We ran DFT (LDA) on perovskite-structured PrScO3 (stress-free, space group Pnma, pseudocubic axes a ≤ b ≤ c) (remark: not checked against measurements) and found that its mean bond angle at the anions that join octahedra is 146.9 degrees and its largest deviation of a cell angle from 90° is 2.0 degrees.